With one-shot HSE06 on r2SCAN+rVV10 orbitals and geometries, we obtain for an m-ZrO2 (-111) slab in vacuum (P21/c, 6 cation layers) (Gd-doped at the slab center, 2 Gd on Zr sites and 1 oxygen vacancy per 44 Å², unpassivated) (remark: not checked against measurements; the k-mesh can miss a band edge; 4f levels left out) an ionization energy (IE) on the side with the higher vacuum energy of 7.61 eV, an IE (lower-E_vac face) of 7.15 eV, an electron affinity (E_vac − EC), higher-E_vac face of 2.91 eV, an electron affinity of the surface with the lower vacuum level of 2.45 eV and a calculated band gap (counting any surface states) of 4.70 eV.
Calculations on an isolated pair of neutral K and Pt atoms (lowest electronic state found, the interaction energy over the bare nuclei's repulsion) with scalar-relativistic r2SCAN (remark: not checked against measurements) yield an interatomic screening function at 0.7 Å separation of 0.0216, an interatomic screening function at 0.8 Å separation of 0.0146 and an interatomic screening function at 0.9 Å separation of 0.00987.
Calculations on an O atom (bonded to 4 In; 2.53 Å from the defect) at an O vacancy (charge 0; the missing O was bonded to 4 In; nearest metals In at 2.0 Å, In at 2.0 Å, In at 2.5 Å, In at 3.0 Å and Zn at 3.4 Å) in amorphous In-Ga-Zn oxide (In:Ga:Zn = 10:1:1) with HSE06 on r2SCAN geometries (remark: such values missed their lab check; a learned potential made the glass; it may ionize in a larger cell) yield a nuclear quadrupole coupling constant C_Q of ¹⁷O of -1.97 MHz.
With r2SCAN+rVV10, we obtain for the etch step *OH + *OH → *O + H2O(g) (H2O forming from OH and a neighbouring OH; once the site has reacted with 2 HCl) on tetragonal SrTiO3(001) exposing a bare SrO surface plane (in-plane supercell area: 1.21 nm2) (remark: not checked against measurements; the product is barely a minimum) an energy change on desorption of the gaseous product of 1.11 eV.
Calculations on CF3CH2CHF2 → CF3CH2 + CHF2 (gas phase) (parent molecule: 1,1,1,3,3-pentafluoropropane) with ωB97M-V//ωB97X-D3(BJ) (remark: not checked against measurements) yield a dissociation energy at 0 K of 4.07 eV.
With HSE06 hybrid DFT, we obtain for a B interstitial in 3C-CSi (F-43m) (remark: a lower state may be missing; this method missed its lab check) a highest stable charge state of 3 e and a lowest value of q among the stable charge states of 0.00 e.
With r2SCAN on r2SCAN+rVV10 geometries, we obtain for a surface Zr atom (bonded to 6 O and H, and to Si of the adsorbate; 1.3 Å below the adsorbate-free surface's top heavy atom) beside reacted Si2H6 (split into SiH3 (on O) and SiH3 (on Zr)) on clean m-ZrO2(-111) (at a coverage of 0.75/nm²) (remark: other products may be lower) a net Bader charge of the zirconium atom in the ground state of 2.61 e.
Calculations on Ge incorporated on the N sublattice in α-GaN (total magnetic moment 0 μB for q = +5 and 1 μB for q = +4, metastable configuration at q = +4) with r2SCAN meta-GGA (remark: it has rearranged away from the named sites; the same atoms are lower as another defect; one charge is never the lowest (negative U); an unsure charge correction; this method missed its lab check) yield a (+5/+4) transition level above the valence band of 0.14 eV and a (+5/+4) transition level below the conduction band of 2.22 eV.
Calculations on aluminum- and cerium-doped Pca2_1 ZrO2 with the two dopants on 6.25% and 3.12% of the cation sites respectively and 1.56% of the O sites vacant for charge compensation (fully relaxed, single Zr29Al2CeO63 SQS) with r2SCAN+rVV10 yield an average AIM (Bader) charge of Al of 2.60 e, an average AIM (Bader) charge of Zr of 2.69 e, an average AIM (Bader) charge of Ce of 2.37 e and an average AIM (Bader) charge of O of -1.36 e.
With scalar-relativistic LDA, we obtain for an isolated pair of neutral Fe and Hg atoms (lowest electronic state found, relative to the separate atoms) (remark: not checked against measurements) an interaction energy at a separation of 2.4 Å of -0.540 eV and an interaction energy at a separation of 2.6 Å of -0.627 eV.
With B2GP-PLYP-D3(BJ)//ωB97X-D3(BJ), we obtain for dissociative ionization of gas-phase GeCl(OH)3 by electron impact to give Ge(OH)3⁺ + Cl + 2e⁻ (remark: not checked against measurements) a thermochemical threshold at 0 K of 11.73 eV.
With DD-PBE0 on HSE06 geometries, we obtain for a complex of a substitutional Al dopant and a substitutional Au dopant in diamond cubic Si (Fd-3m) (charge +1, spin 1/2, about Cs symmetry, nucleus: Si with 4 Si at 2.35 to 2.36 Å, 3.77 Å from the atom with the most spin) a N↑ − N↓ in the atom's Voronoi cell of 0.020 electrons.